| crystal | space group | system | functional | remark | result |
|---|---|---|---|---|---|
| Sr2Pt4SnGeSi2 | P-4m2, No. 115 | - | TPSS | - | D(E) averaged from about 0.2 eV below to about 0.2 eV above EF 0.434 states/eV per atom |
| Mo3RuCN | Imm2, No. 44 | ε = +1% along [100], all other strain components zero | DFT (PBEsol) | doubtful: the average over energy may be far from the value at the Fermi level itself, and can even change the other way | D(E) averaged from about 0.2 eV below to about 0.2 eV above EF 0.666 states/eV per atom |
| PtLi8 | I4/mmm, No. 139 | -2.4% isotropic strain within the (001) plane | DFT (PBEsol) | - | D(E) averaged from about 0.2 eV below to about 0.2 eV above EF 0.395 states/eV per atom; E_strain 1.532 meV per atom; direction-averaged in-plane stress σip (positive for tension) -0.460 GPa |
| Co2BiCu2In | P3m1, No. 156 | - | MS-B86bl | - | D(E) averaged from about 0.2 eV below to about 0.2 eV above EF 0.543 states/eV per atom; spin polarisation near the Fermi level -32.14 %; maximum spin magnetic moment on a single atom 1.587 μB |
| TaRuCo2 | P4/mmm, No. 123 | uniaxial strain ε = -1.2% along [100] | DFT (LDA) | - | D(E) averaged from about 0.2 eV below to about 0.2 eV above EF 0.981 states/eV per atom; mean Fermi speed 3.369 10⁵ m/s; E_strain 1.295 meV per atom; uniaxial stress (tension positive) -2.841 GPa |
| Zr8MnNi | C2/m, No. 12 | - | TM | - | D(E) averaged from about 0.2 eV below to about 0.2 eV above EF 1.199 states/eV per atom |
| Cs2CuTlF6 | Fm-3m, No. 225 | with the lattice vectors of Rb2CuTlF6 | DFT (PBEsol) | - | D(E) averaged from about 0.2 eV below to about 0.2 eV above EF 0.268 states/eV per atom; spin polarisation near the Fermi level -70.02 %; maximum spin magnetic moment on a single atom 0.266 μB |
| Hf2ZrTiN4 | Pmmm | - | LDA (VWN) | - | D(E) averaged from about 0.2 eV below to about 0.2 eV above EF 0.365 states/eV per atom |
| VNb2MoSi4 | Pmmm, No. 47 | 12 GPa | vdW-DF-cx | - | D(E) averaged from about 0.2 eV below to about 0.2 eV above EF 0.606 states/eV per atom |
| Cr2PtB2 | Immm | on the lattice of Cr2NiB2 | r2SCAN-L | - | D(E) averaged from about 0.2 eV below to about 0.2 eV above EF 0.635 states/eV per atom |
| Zr8OsRu | P-1, No. 2 | - | DFT (r2SCAN) | - | D(E) averaged from about 0.2 eV below to about 0.2 eV above EF 1.036 states/eV per atom |
| CrFe5Al2 | I4/mmm, No. 139 | uniaxial strain ε = -2.4% along [001] | DFT (r2SCAN) | doubtful: it relaxed to a cell whose proportions differ from the given one's by over 8% | D(E) averaged from about 0.2 eV below to about 0.2 eV above EF 0.536 states/eV per atom; spin polarisation near the Fermi level 6.64 %; maximum spin magnetic moment on a single atom 2.728 μB; orbital moment m_orb of the most strongly magnetic element 0.049 μB; E_strain 2.280 meV per atom; uniaxial stress (tension positive) -3.595 GPa |
| MgLa2N | P63/mmc, No. 194 | with the lattice vectors of MgSc2N | AM05 | doubtful | D(E) averaged from about 0.2 eV below to about 0.2 eV above EF 0.874 states/eV per atom |
| SmScP2 | R-3m, No. 166 | with the lattice vectors of LaScP2 | DFT (r2SCAN) | - | D(E) averaged from about 0.2 eV below to about 0.2 eV above EF 0.761 states/eV per atom; mean Fermi speed 1.711 10⁵ m/s; spin polarisation near the Fermi level 78.86 %; maximum spin magnetic moment on a single atom 5.083 μB |
| Ta4Mo3 | C2/m | -0.5% biaxial strain in the (001) plane | DFT (PBEsol) | - | D(E) averaged from about 0.2 eV below to about 0.2 eV above EF 0.684 states/eV per atom; E_strain 1.134 meV per atom; direction-averaged in-plane stress σip (positive for tension) -1.981 GPa |
| Ba2RhPdSn4 | Amm2 | +3% biaxial strain in the (100) plane, other dimensions held | vdW-DF-C09 | doubtful: the k-mesh, or the interpolation on it, may be too coarse | D(E) averaged from about 0.2 eV below to about 0.2 eV above EF 0.493 states/eV per atom |
| CuSiS2Se | C2/m, No. 12 | +1.2% isotropic strain within the (001) plane | rev-vdW-DF2 | - | D(E) averaged from about 0.2 eV below to about 0.2 eV above EF 0.599 states/eV per atom; E_strain 1.459 meV per atom; direction-averaged in-plane stress σip (positive for tension) 0.956 GPa |
| Ir8Ni | I4/mmm, No. 139 | uniaxial strain ε = +1.5% along [100] | hybrid DFT (HSE06) | - | D(E) averaged from about 0.2 eV below to about 0.2 eV above EF 0.859 states/eV per atom; E_strain 4.960 meV per atom; uniaxial stress (tension positive) 7.574 GPa |
| Pd2AuTe6 | P-31m, No. 162 | -1.2% isotropic strain within the (0001) plane | DFT (PBEsol) | doubtful | D(E) averaged from about 0.2 eV below to about 0.2 eV above EF 0.506 states/eV per atom |
| FeTi2Si2 | Immm, No. 71 | - | MS0 | - | D(E) averaged from about 0.2 eV below to about 0.2 eV above EF 0.698 states/eV per atom |
| Sc4TiNi5 | P4/mmm | - | SG4 | - | D(E) averaged from about 0.2 eV below to about 0.2 eV above EF 0.835 states/eV per atom |
| Hf3Pt | Cmcm, No. 63 | - | AM05 | - | D(E) averaged from about 0.2 eV below to about 0.2 eV above EF 1.159 states/eV per atom |
| WPtNi2Al4 | R3m | +0.75% uniaxial strain along [11-20] | DFT (r2SCAN) | - | D(E) averaged from about 0.2 eV below to about 0.2 eV above EF 0.521 states/eV per atom; E_strain 0.369 meV per atom; uniaxial stress (tension positive) 1.188 GPa |
| Pb4PtSe2Te3 | I4mm | - | r2SCAN+rVV10 | - | D(E) averaged from about 0.2 eV below to about 0.2 eV above EF 0.225 states/eV per atom |
| CoFe2Ni5 | Cmmm, No. 65 | - | DFT (PBEsol) | - | D(E) averaged from about 0.2 eV below to about 0.2 eV above EF 0.864 states/eV per atom; spin polarisation near the Fermi level -60.66 %; maximum spin magnetic moment on a single atom 2.710 μB; magnetocrystalline anisotropy per atom (positive favours an easy axis over an easy plane) -0.039 meV per atom; magnetocrystalline anisotropy constant K (K > 0 for an easy axis) -0.597 MJ/m³; orbital moment m_orb of the most strongly magnetic element 0.055 μB |
| Fe4Co2PtNi3 | Amm2 | - | DFT (PBEsol) | - | D(E) averaged from about 0.2 eV below to about 0.2 eV above EF 0.800 states/eV per atom; spin polarisation near the Fermi level -40.51 %; maximum spin magnetic moment on a single atom 2.715 μB |
| Sr2RhCoN | P4/mmm, No. 123 | - | DFT (r2SCAN) | - | D(E) averaged from about 0.2 eV below to about 0.2 eV above EF 0.397 states/eV per atom; spin polarisation near the Fermi level -2.05 %; G_VRH 35.50 GPa; modulus of elasticity (Hill average) 90.66 GPa; elastic constant C11 108.5 GPa; elastic constant C12 21.24 GPa |
| Sn3SeS3Te2 | P3m1, No. 156 | - | rev-vdW-DF2 | - | D(E) averaged from about 0.2 eV below to about 0.2 eV above EF 0.353 states/eV per atom |
| Hf2Ir2Co2InGa | P-4m2, No. 115 | +2% isotropic strain within the (001) plane | DFT (LDA) | - | D(E) averaged from about 0.2 eV below to about 0.2 eV above EF 0.614 states/eV per atom |
| TiNi3SiGe | P-6m2, No. 187 | 2 GPa | DFT (r2SCAN) | - | D(E) averaged from about 0.2 eV below to about 0.2 eV above EF 0.656 states/eV per atom |
| PtCuF4 | Immm, No. 71 | uniaxial strain ε = +1.5% along [100] | DFT (PBEsol) | - | D(E) averaged from about 0.2 eV below to about 0.2 eV above EF 0.523 states/eV per atom; spin polarisation near the Fermi level -66.51 %; maximum spin magnetic moment on a single atom 0.427 μB; E_strain 0.514 meV per atom; uniaxial stress (tension positive) 0.797 GPa |
| La2ZnSi | P4/mmm, No. 123 | - | DFT (r2SCAN) | doubtful | D(E) averaged from about 0.2 eV below to about 0.2 eV above EF 0.546 states/eV per atom |